Simulation summary

Crystal, Symmetry, System, Theory, Result
C10H17, "P-1, triclinic", (11-1) facet, r2SCAN+rVV10, surface energy per unit area 0.1 J/m2
Ni2GaAl2, "I4mm, tetragonal", -, r2SCAN, average volume per atom 12 Å³ per atom
L12 TiNi3, Pm-3m, -, r2SCAN, magnetization M 0.0 Bohr magnetons per atom
ScSbSe3, "R3m, rhombohedral", -, HSE06, calculated E_g^dir 1.10 eV